MnPd<sub>14</sub>Ga intermetallic [No. 123]
functional: DFT (r2SCAN)
nearest neighbours (Pd–Ga): 2.72 Å
nearest neighbours (Pd–Pd): 2.72 Å
nearest neighbours (Mn–Pd): 2.73 Å